| crystal | symmetry | method | electronic density of states at the Fermi level N(EF) [per eV per atom] |
|---|---|---|---|
| tungsten manganese aluminum boride W2Mn5AlB2 | No. 127 | r2SCAN | 0.53 |